the Y3RhPd2In2Sn(010) surface [Amm2] (t_film = 6.6 Å) was studied in HSE06, where its density of states within about 0.2 eV of the Fermi level equals 0.441 states/eV per atom.
Al(Ta) in wolframite-type GaTaO4 [P2/c] (1/4 substitution) was studied in HISS, where its theoretical gap between filled and empty levels equals 3.159 eV, its net spin moment of the cell equals 2 μB and its largest spin moment on one atom equals 0.818 μB.
Within SCAN+rVV10, I(Se) in Al2GeSe [I-42d] (1/10 substitution) is found to have a theoretical widest gap near the Fermi level of 1.299 eV and a theoretical gap between filled and empty levels of 0.000 eV.
Within r²SCAN, Y3GaSe4S2 [P1] (remark: doubtful) is found to have a hole mass (harmonic mean over directions) of 0.595 m_e.
Within r²SCAN, Ba4Sr2Ca3 [C2/m] is found to have a lattice constant a of 20.13 Å, a lattice constant b of 4.943 Å, a lattice constant c of 10.56 Å, a density of 2.808 g/cm³, a mean distance to the nearest neighbour of 4.076 Å and a β of the conventional cell of 108.1 °.
Hf2TiN2O3 [Amm2] was studied in HLE16, where its theoretical widest gap near the Fermi level equals 1.870 eV and its theoretical gap between filled and empty levels equals 1.870 eV.
the InAl2AsSb2(010) surface [Imm2] (t_film = 12.9 Å) was studied in PBEsol, where its theoretical band gap equals 0.6 eV.
Within LDA, Nb(Ta) (site 1 of 2) in LaYTa2O8 [C2] (1/4 substitution) (remark: doubtful: it includes the strain energy of another functional's geometry) is found to have a substitution energy of 0.5 eV.
Pt6CoAl2 [Fmmm] was studied in SOGGA, where its density of states within about 0.4 eV of the Fermi level equals 0.761 states/eV per atom, its spin polarisation near the Fermi level equals -37.72 % and its largest spin moment on one atom equals 1.549 μB.
Neutral V(Ni) (next to 4 Co, 4 Fe and 4 Ni) in FeCo2PtNi4 [Pmmm] (32-atom supercell) was studied in PBEsol, where its density of states within about 0.4 eV of the Fermi level equals 1.167 states/eV per atom, its spin polarisation near the Fermi level equals -54.62 %, its net spin moment of the cell equals 36.31 μB and its largest spin moment on one atom equals 2.753 μB.
Within MS-PBEl, the (010) surface of Ti3AuAl2 [Cmmm] (5.9 Å film) is found to have a work function of 3.9 eV.
Within r²SCAN, the (110) surface of HfTiMoNi [P4mm] (4.5 Å film) is found to have a surface energy of 2.1 J/m2.